r2SCAN on HSE06 geometries gives the S-Ca pair (S_N–Ca_Al) in wurtzite aluminum nitride (P6_3mc) (charge +1, spin 1/2, about Cs symmetry, nucleus: N with 3 Al at 1.89 to 1.97 Å and 1 Ca at 2.18 Å, with the most spin) a ¹⁴N NQCC of 4.13 MHz and a Voronoi spin population of the atom of 0.662 electrons.